Simulation summary

In3Ga2Al2As7 (space group No. 1), neutral Ga interstitial (Ga(i)), 28-atom supercell
functional: r2SCAN meta-GGA
maximum change in position of a host atom: 0.132 angstrom